DFT results

[PBEsol] Ca4Se2BrCl3 [Cm]: static permittivity = 7
[PBEsol] CsAcSe2 [P63/mmc], +0.8% biaxial strain in the (11-20) plane: energy relative to the unstrained cell = 0.850 meV/atom, mean in-plane stress, positive in tension = 0.455 GPa
[N12] intermetallic V2In [I4/mmm, #139], biaxially strained by -1% in the (001) plane: lowest optical phonon at the zone centre (negative if imaginary) = 153.0 cm⁻¹
[r2SCAN] SrGeF6 [Fm-3m, #225]: lowest optical phonon at the zone centre (negative if imaginary) = -29.27 cm⁻¹, mean electronic relative permittivity = 1.792, long-wavelength refractive index (mean over directions) = 1.339, birefringence (extraordinary less ordinary index) = 0.000
[PBEsol] TiW2Nb3C3 [R3] (remark: without LO-TO splitting): top optical phonon = 696 cm-1
[r2SCAN] Pb6Se3TeS2 [C2/m, #12]: lowest optical phonon at the zone centre (negative if imaginary) = -59.57 cm⁻¹
[LDA+U] ordered CoPSe0.25S0.75 [R3, #146]: static permittivity = 23
[MACE-MPA-0 (machine-learned potential)] SrMgAg2 [R-3m]: lowest optical phonon at the zone centre (negative if imaginary) = 74.35 cm⁻¹
[SevenNet-0 (machine-learned potential)] NbVRh2Pt2Zn2 [C222, #21]: energy of formation = -0.5 eV/atom
[LAK] C15 NbCr2 [Fd-3m, #227]: density of states within about 0.2 eV of the Fermi level = 0.917 states/eV per atom
[PBEsol] Mg2LuAg [F-43m]: phonon-limited resistivity at 300 K = 18 μΩ cm
[r²SCAN-L] BeLiVO4 [I-4] (remark: doubtful): hole mass (harmonic mean over directions) = 5.392 m_e
[r2SCAN] potassium lithium magnesium oxide KLiMg3O4 [Cm, #8]: calculated band gap = 4.2 eV
[LDA (VWN)] 3R-NbS2 [R3m], +1% biaxial strain in the (0001) plane, other dimensions held: density of states within about 0.2 eV of the Fermi level = 0.983 states/eV per atom, mean Fermi velocity = 2.199 10⁵ m/s
[r2SCAN] magnesium cadmium zinc sulfide MgCd2Zn3S6 [P3m1, #156]: energy of formation = -1.0 eV/atom
[MACE-MPA-0 (machine-learned potential)] lead aluminum zirconium oxide PbAl2ZrO6 [P-3m1, #164]: shear modulus (Hill average) = 49.81 GPa, Young's modulus (Hill average) = 133.1 GPa, elastic constant C11 = 159.3 GPa, elastic constant C12 = 97.84 GPa, elastic constant C13 = 123.1 GPa, elastic constant C33 = 266.3 GPa
[PBEsol] intermetallic Ti3Mo5 [Amm2, #38]: lowest optical phonon at the zone centre (negative if imaginary) = 136.0 cm⁻¹, electron-phonon coupling constant λ = 0.701, electrons' mean free path at 300 K = 3.520 nm
[optB88-vdW] NbZrGe2As2 [P4mm, #99] (remark: without LO-TO splitting): top optical phonon = 242 cm-1
[PBEsol] Ba2N2H [C2/c, #15]: bulk modulus = 34 GPa
[r2SCAN] ordered Cd0.25Zn0.75Se [R3m, #160], biaxially strained by +1.2% in the (11-20) plane (remark: without LO-TO splitting): top optical phonon = 231 cm-1
[PBEsol] intermetallic VSn [I4/mmm, #139]: volume = 19 Å³/atom
[SevenNet-0 (machine-learned potential)] CsCaCO3F [P-6m2, #187] (remark: without LO-TO splitting): top optical phonon = 1409 cm-1
[r²SCAN+D3(BJ)] Sn3Si2Ge [Cm, #8]: volume = 27 Å³/atom
[PBEsol] yttrium platinum telluride Y2PtTe [R3m, #160]: bulk modulus = 74 GPa
[r2SCAN] La2PtAu [R3m]: phonon-limited resistivity at 300 K = 38 μΩ cm
[r2SCAN] Cu2BiAlOSe3 [P1, #1]: lowest optical phonon at the zone centre (negative if imaginary) = 48.20 cm⁻¹
[HSE06] zinc hafnium oxide ZnHfO3 [R-3, #148]: calculated smallest direct gap = 6.033 eV
[r2SCAN] lithium lead iridium hydride LiPbIrH6 [F-43m, #216]: mean electron mass = 0.48 m_e
[HSE06+D3] Y2H2Te3Se [Pm, #6]: volume = 29 Å³/atom
[PBE0-1/3] AlBP2 [P3m1, #156], ε_[1-100] = +1%, uniaxial: calculated band gap = 2.3 eV
[HSE06+D3(BJ)] Sr2H4SeS3 [Cm, #8], ε_[001] = -1%, uniaxial (remark: without LO-TO splitting): top optical phonon = 2715 cm-1
[SevenNet-l3i5+D3(BJ) (machine-learned potential)] Sb2Se2Te [R3m, #160], [1-100] axis strained by +2.4%, remaining dimensions unchanged: lowest optical phonon at the zone centre (negative if imaginary) = 34.66 cm⁻¹